DFT results

WIrO5 in Amm2, #38, nitrogen-for-oxygen substitution (next to 2 W), dopant: N, 10% | DFT-PBEsol (remark: doubtful: this method may have relaxed the cell to another structure than the given one) | density of states within about 0.4 eV of the Fermi level: 0.249 states/eV per atom
PrSF in P4/nmm | HSEsol | calculated band gap: 1.89 eV [lab value: optical gap 2.6 eV (tetragonal, PbFCl type, diffuse reflectance)]
Chevrel-type CdMo6S8 | GFN1-xTB (tight binding) | density of states within about 0.4 eV of the Fermi level: 0.793 states/eV per atom
Al5Ru6Mo in Immm, #71 | PET-OMAD-S (machine-learned potential) | lowest optical phonon at the zone centre (negative if imaginary): 127.2 cm⁻¹
Sc4SiPS2 in I-4m2, #119 | DFT-r2SCAN | lattice constant a: 5.304 Å | lattice constant c: 10.64 Å | density: 3.362 g/cm³ | mean distance to the nearest neighbour: 2.639 Å | shortest distance between two atoms: 2.626 Å
PbMg2S3 in P-3m1, #164, (11-20) facet, 9.5-Å-thick slab | WC | electron affinity: 3.81 eV
RbO4I in I41/a, #88, (001) facet, 12.9-Å-thick slab | MVS | ionization potential: 8.24 eV
La2Ni3AlGe4 in C222, In substituting for Ge (site 1 of 3), 1 in 12 | DFT-r2SCAN | density of states within about 0.4 eV of the Fermi level: 0.412 states/eV per atom
Ga3Rh4Sc in R-3m, #166 | DFT-HSE06 | density of states within about 0.2 eV of the Fermi level: 0.203 states/eV per atom
YRh4B4 in P42/nmc, C substituting for B, 1 in 16 | DFT-HSE06 | density of states within about 0.4 eV of the Fermi level: 0.291 states/eV per atom
LaPd6In in P4/mmm, Hg substituting for In, 1 in 4 | DFT-r2SCAN | substitution energy: 1.38 eV
ScOBr in Pmmn, #59, freestanding sheet, 1L | r²SCAN+D3(BJ) | mean distance to the nearest neighbour: 2.267 Å | height between the outermost atoms: 5.801 Å | lattice constant a: 3.546 Å | lattice constant b: 3.937 Å
Pb5S3Se2 in C2/m, #12 | DFT-PBEsol | formation energy: -0.55 eV/atom
YScAl2N4 in R3m, (11-20) surface, 6.2 Å film | r²SCAN+SOC | electron affinity: 2.05 eV
Fe2B3 in P63/mmc, #194 | DFT-r2SCAN | lattice constant a: 2.749 Å | lattice constant c: 11.82 Å
Bi2Sb2Se3Te3, S substituting for Se (3-fold site) in a sheet, 1 in 6 | LAK (remark: doubtful) | electron affinity: 4.71 eV
half-Heusler SnPtMg | DFT-r2SCAN | lattice constant a: 6.297 Å
Ca2CrTaO6 in C2/m, neutral Cr-on-Ca antisite, 40-atom cell | DD-RSH-CAM (remark: not the ground state) | calculated widest gap near the Fermi level: 4.708 eV | calculated gap between filled and empty levels: 4.708 eV | net spin moment of the cell: 16 μB | largest spin moment on one atom: 3.407 μB
Al2Ga2P3As in P3m1, #156, (11-20) facet, 9.7-Å-thick slab | r²SCAN+D4 | surface energy: 0.94 J/m2
Al4Ni2RhRu in P4/mmm, #123, silver-for-ruthenium substitution, 1 of 4 replaced | WC | density of states within about 0.4 eV of the Fermi level: 0.453 states/eV per atom
Hf4PdCu in P4/mmm | DFT-PBEsol | lowest optical phonon at the zone centre (negative if imaginary): 58.16 cm⁻¹
NaSr2O6At in Fm-3m | DFT-r2SCAN | electron effective mass: 0.47 m_e
AgCu4Zn5 in P4/mmm, (101) surface, 11.2 Å film | r²SCAN+SOC | density of states within about 0.2 eV of the Fermi level: 0.262 states/eV per atom
stannite CdCu2SiTe4 in I-42m, #121, (100) facet, 9.1-Å-thick slab | DFT-HSE06 (remark: doubtful: the cells may differ in a second way, such as a distortion that only some of them made, so their differences needn't come from the stated change) | electron affinity: 4.58 eV